Simulation summary

Formula, Space group, System, Theory, Median phonon mean free path for heat conduction [nm], κ-weighted median phonon speed [km/s], Median relaxation time of heat-carrying phonons [ps]
Ca2Sb2Zn, Ibam, at 300 kelvin, r2SCAN+rVV10, 42, 2.1, 20
CaB2S4, Cccm, at 300 K, r²SCAN, 21, 3.7, 5.6